First-principles data

1. Hf on Si's site near the interface of Hf0.5Zr0.5O2/SiO2 on Si(001), in the a-Hf0.5Zr0.5O2 film, 0.1 Å past its first interface with SiO2 (interface 2 of the stack), site's bonded neighbours: 4 O: HSE06 hybrid DFT (remark: one site in one model) net spin moment (charge state -1) 1 μB, length of the Hf atom's shortest bond, to O (charge state -1) 1.915 Å, intrinsic atomic orbital (IAO) charge of the Hf atom (charge state -1) 1.46 e, largest Hirshfeld spin of one atom, on Zr (charge state -1) 0.40 μB
2. near-interface V_O–F defect in the m-HfO2(001)/a-SiO2 stack, located in the monoclinic-phase HfO2, 0.5 Å off interface #2: HSE06 hybrid DFT (remark: one site in one model) net spin moment (charge state -1) 0.00 μB, length of the F atom's shortest bond, to Hf (charge state -1) 2.085 Å, intrinsic atomic orbital (IAO) charge of the F atom (charge state -1) -0.50 e
3. one hydrogen atom on free-standing monolayer hexagonal BN with a B monovacancy whose 3 surrounding atoms are replaced by O, in the landing configuration: RPBE-D3(0) on r2SCAN+rVV10 geometries net spin moment 1 μB
4. H-decorated N dangling bond with two Si neighbours near the interface of Si3N4 on the polar surfaces of Al0.25Ga0.75N, Si3N4/Al0.25Ga0.75N interface #2 (N-polar, (000-1)), 4.6 Å on the amorphous Si3N4 side: HSE06 hybrid DFT (remark: one site in one model) net spin moment (charge state 0) 0.00 μB
5. vacant oxygen site near the boundary between amorphous SiO2 and the (010) face of β-phase Ga2O3, 0.8 Å into the β-Ga2O3 from interface 1, at a site bonded to 2 Ga + 1 Si: HSE06 hybrid DFT (remark: one site in one model) net spin moment (charge state +1) 1 μB, shortest distance across the vacancy, Ga-Ga (charge state +1) 2.96 Å, largest Hirshfeld spin of one atom, on Ga (charge state +1) 0.38 μB
6. an O vacancy with added N near the interface of amorphous La2O3 on amorphous SiO2, 1.8 Å into the amorphous La2O3 from interface 1: HSE06 hybrid DFT (remark: one site in one model) net spin moment (charge state +1) 0.00 μB, length of the N atom's shortest bond, to O (charge state +1) 1.465 Å, intrinsic atomic orbital (IAO) charge of the N atom (charge state +1) -0.49 e
7. interstitial-type O defect near the boundary of non-crystalline Hf0.5Zr0.5O2 on non-crystalline SiO2, 1.2 Å from interface 1 in a-Hf0.5Zr0.5O2, bonded to 3 Zr for q = +1 and to 3 Zr for q = -2: HSE06 hybrid DFT (remark: one site in one model; the defect moves or rebonds away from this site) net spin moment (charge state +1) 1 μB, length of the O atom's shortest bond, to Zr (charge state +1) 2.010 Å, intrinsic atomic orbital (IAO) charge of the O atom (charge state +1) -0.77 e, largest Hirshfeld spin of one atom, on O (charge state +1) 0.75 μB
8. complex of one oxygen vacancy and 2 hydrogen atoms near the interface of Al2O3 on GaN(0001), Al2O3/GaN interface #1 (Ga-polar, (0001)), 0.8 Å on the amorphous Al2O3 side: HSE06 hybrid DFT (remark: one site in one model) net spin moment (charge state +2) 0.00 μB
9. a Si vacancy near the interface of SiO2 on 4H-SiC(1-100), 1.9 Å into the 4H-SiC from interface 1, at a site bonded to 4 C: HSE06 hybrid DFT (remark: one site in one model) net spin moment (charge state -4) 0.00 μB, shortest distance across the vacancy, C-C (charge state -4) 3.27 Å
10. Al2SiO5/GaN(0001) interface with a nearby nitrogen vacancy, 6.2 Å inside GaN from its N-polar (000-1) interface with Al2SiO5 (interface 2), bonded to 4 Ga: HSE06 hybrid DFT (remark: one site in one model) net spin moment (charge state +1) 0.00 μB, shortest distance across the vacancy, Ga-Ga (charge state +1) 3.12 Å
11. defect complex V_O + 2 H near the heterointerface of an amorphous HfO2 film on amorphous Al2O3, at a depth of 0.1 Å in amorphous Al2O3 from interface 1: HSE06 hybrid DFT (remark: one site in one model) net spin moment (charge state +1) 1 μB, largest Hirshfeld spin of one atom, on Hf (charge state +1) 0.35 μB
12. Ge vacancy near the GeO2/Ge(001) interface, interface 2, depth 0.1 Å into a-GeO2, CN(Ge) = 1, CN(O) = 3: HSE06 hybrid DFT (remark: one site in one model) net spin moment (charge state +2) 0.00 μB, shortest distance across the vacancy, O-Ge (charge state +2) 1.75 Å
13. interstitial O near the interface of amorphous HfO2 on amorphous InGaZnO4, 4.5 Å into the amorphous InGaZnO4 from interface 2, bonded to 2 O at charge +2, bonded to 1 In + 2 Zn at charge -2: HSE06 hybrid DFT (remark: one site in one model; its depth differs with its charge) net spin moment (charge state -1) 1 μB, length of the O atom's shortest bond, to Zn (charge state -1) 1.915 Å, intrinsic atomic orbital (IAO) charge of the O atom (charge state -1) -0.98 e, largest Hirshfeld spin of one atom, on O (charge state -1) 0.61 μB
14. a Si vacancy near the interface of HfO2/SiO2 on Si(001), 7.2 Å into the Si from interface 1, the upper (001) face of Si against SiO2, at a site bonded to 4 Si: HSE06 hybrid DFT (remark: one site in one model) net spin moment (charge state 0) 0.00 μB, shortest distance across the vacancy, Si-Si (charge state 0) 2.96 Å
15. regular O atom (as a self-trapping site) near the interface of amorphous Al2O3 on amorphous InGaZn4O7, interface 1, depth 5.6 Å into a-InGaZn4O7, CN(In) = 1, CN(Zn) = 2: HSE06 hybrid DFT (remark: one site in one model) net spin moment (charge state +1) 1 μB, largest Hirshfeld spin of one atom, on O (charge state +1) 0.29 μB
16. W on Ga's site with added H near the interface of amorphous Al2O3 on β-Ga2O3(-201), β-Ga2O3, 0.3 Å from interface 1: HSE06 hybrid DFT (remark: one site in one model; its depth differs with its charge) net spin moment (charge state -2) 0.00 μB
17. gallium vacancy near the heterointerface of pseudomorphic Al0.5Ga0.5N grown on GaN(0001), 3.6 Å inside GaN from its Ga-polar (0001) interface with Al0.5Ga0.5N (interface 1), bonded to 4 N: HSE06 hybrid DFT (remark: one site in one model; the defect moves or rebonds away from this site) net spin moment (charge state +4) 1 μB, shortest distance across the vacancy, N-N (charge state +4) 1.43 Å, largest Hirshfeld spin of one atom, on N (charge state +4) 0.41 μB
18. V_O + H + F complex near the a-Al2O3/a-SiO2 interface, at a depth of 0.6 Å in amorphous Al2O3 from interface 1: HSE06 hybrid DFT (remark: one site in one model) net spin moment (charge state +2) 0.00 μB
19. interstitial Si near the interface of Si4O5N2 on Si(001), 1.2 Å into the Si from interface 1, bonded to 1 N + 1 O + 1 Si at charge +2, bonded to 1 N + 3 Si at charge 0: HSE06 hybrid DFT (remark: one site in one model) net spin moment (charge state +2) 0.00 μB, length of the Si atom's shortest bond, to O (charge state +2) 1.792 Å, intrinsic atomic orbital (IAO) charge of the Si atom (charge state +2) 0.65 e
20. SiO2/GaN(1-100) interface with a nearby nitrogen vacancy, 4.4 Å inside the GaN layer from interface no. 1, 4-fold Ga coordination: HSE06 hybrid DFT (remark: one site in one model) net spin moment (charge state 0) 1 μB, shortest distance across the vacancy, Ga-Ga (charge state 0) 2.91 Å, largest Hirshfeld spin of one atom, on Ga (charge state 0) 0.14 μB
21. interstitial O defect in the near-interface region of an amorphous Al2O3/monolayer MoS2 stack, 0.2 Å into the monolayer MoS2 from interface 1, bonded to 1 S at charge 0, bonded to 1 Al + 1 S at charge -2: HSE06+D3(BJ) (remark: one site in one model) net spin moment (charge state -1) 1 μB, length of the O atom's shortest bond, to S (charge state -1) 1.506 Å, intrinsic atomic orbital (IAO) charge of the O atom (charge state -1) -0.81 e, largest Hirshfeld spin of one atom, on Mo (charge state -1) 0.39 μB
22. an O vacancy with added 2 H near the interface of Al2O3 on As-terminated In0.5Ga0.5As(001), 1.0 Å into the amorphous Al2O3 from interface 1, the upper As-terminated (001) face of In0.5Ga0.5As against Al2O3: HSE06 hybrid DFT (remark: one site in one model) net spin moment (charge state -2) 0.00 μB
23. Ga interstitial at the a-SiO2/a-InGaZnO4 interface, structural model 2, d = 0.9 Å into a-InGaZnO4 (interface 2), coordination 5 O for charge +3 and 3 O + 1 Si for charge +1: HSE06 hybrid DFT (remark: one site in one model) net spin moment (charge state +1) 0.00 μB, length of the Ga atom's shortest bond, to O (charge state +1) 1.881 Å, intrinsic atomic orbital (IAO) charge of the Ga atom (charge state +1) 0.68 e
24. Si vacancy near the Si(001)/pseudomorphic Ge interface, depth 4.8 Å in Si (interface 1), site coordinated by 4 Si: HSE06 hybrid DFT (remark: one site in one model) net spin moment (charge state 0) 0.00 μB, shortest distance across the vacancy, Si-Si (charge state 0) 2.94 Å
25. Al2O3/Al0.25Ga0.75N(0001) interface with a nearby aluminum vacancy, Al0.25Ga0.75N side of interface 2, the N-face (000-1) of Al0.25Ga0.75N facing Al2O3, 4.1 Å in, 4 N neighbours: HSE06 hybrid DFT (remark: one site in one model) net spin moment (charge state 0) 3 μB, shortest distance across the vacancy, N-N (charge state 0) 3.43 Å, largest Hirshfeld spin of one atom, on N (charge state 0) 0.72 μB
26. H interstitial close to the Si(001)/Al2O3 interface, 3.7 Å deep in the Si from interface 1, upper Si(001) surface facing Al2O3, bonds to 2 Si at charge +1 vs. 1 Si at charge -1: HSE06 hybrid DFT (remark: one site in one model) net spin moment (charge state 0) 1 μB, length of the H atom's shortest bond, to Si (charge state 0) 1.608 Å, intrinsic atomic orbital (IAO) charge of the H atom (charge state 0) -0.10 e, largest Hirshfeld spin of one atom, on Si (charge state 0) 0.25 μB
27. one H2 molecule on free-standing monolayer 1H-MoS2 with two neighbouring S vacancies in the upper face, dissociated, with chemical bonding to the sheet: rev-vdW-DF2 on r2SCAN+rVV10 geometries (remark: one such state, which may not be the lowest) net spin moment 2 μB
28. interstitial O near the interface of HfO2 on GaN(0001), 5.4 Å into the GaN from interface 2, the N face, (000-1), of GaN against HfO2, bonded to 4 Ga at charge +2, bonded to 2 Ga + 1 N at charge 0: HSE06 hybrid DFT (remark: one site in one model; the defect moves or rebonds away from this site) net spin moment (charge state +1) 1 μB, length of the O atom's shortest bond, to Ga (charge state +1) 2.006 Å, intrinsic atomic orbital (IAO) charge of the O atom (charge state +1) -0.70 e, largest Hirshfeld spin of one atom, on N (charge state +1) 0.39 μB
29. nitrogen substituting for oxygen together with added hydrogen near the amorphous Al2O3/amorphous In3GaZn2O8 interface, at a depth of 0.1 Å in amorphous In3GaZn2O8 from interface 1: HSE06 hybrid DFT (remark: one site in one model; the passivant doesn't stay bonded at the defect; its depth differs with its charge) net spin moment (charge state +4) 2 μB, largest Hirshfeld spin of one atom, on N (charge state +4) 1.06 μB
30. a Si dangling bond (backed by three O) with added O near the interface of nitrided SiO2 on Si(001), 5.9 Å into the amorphous SiO2 from interface 1: HSE06 hybrid DFT (remark: one site in one model; the passivant also bonds to other atoms) net spin moment (charge state -1) 0.00 μB, length of the O atom's shortest bond, to Si (charge state -1) 1.578 Å, intrinsic atomic orbital (IAO) charge of the O atom (charge state -1) -0.95 e
31. N on Si's site with added H near the interface of pseudomorphic Si0.75Ge0.25 on Si(001), 0.3 Å from interface 1 on the Si0.75Ge0.25 side: HSE06 hybrid DFT (remark: one site in one model; the passivant doesn't stay bonded at the defect) net spin moment (charge state 0) 0.00 μB
32. Hf on In's site near the interface of amorphous HfO2 on amorphous In2O3, 1.6 Å into the amorphous In2O3 from interface 1, at a site bonded to 6 O: HSE06 hybrid DFT (remark: one site in one model) net spin moment (charge state +1) 0.00 μB, length of the Hf atom's shortest bond, to O (charge state +1) 2.004 Å, intrinsic atomic orbital (IAO) charge of the Hf atom (charge state +1) 1.58 e